DFT-PBEsol run on scheelite-type LuVO4, (110) plane strained biaxially by +2.4%, remaining dimensions unchanged finished: computed smallest direct gap = 2.485 eV; vs measured: unstrained LuVO4 (I41/amd): band gap = 3.8 eV (single crystal)